Simulation summary

boron subphosphide in R-3m, +2.4% biaxial strain parallel to (0001)
functional: r2SCAN
mean electron effective mass: 0.36 m_e

AlGaN3Sc in P3m1
functional: PBEsol
remark: without LO-TO splitting
highest zone-center phonon frequency: 701 cm-1